Simulation summary

At the ωB97X-D3(BJ) level, the transition state of the gas-phase oxygen transfer Rh(acac)(cod) + N2O → RhO(acac)(cod) + N2 (triplet path; acac: acetylacetonate, cod: 1,5-cyclooctadiene) shows a length of the breaking N–O bond of 1.53 Å, a Mayer bond order of the scissile nitrogen–oxygen bond of 0.70, a distance between the Rh and O atoms of the bond being made of 2.15 Å and a MBO(Rh···O) for the bond being formed of 0.69.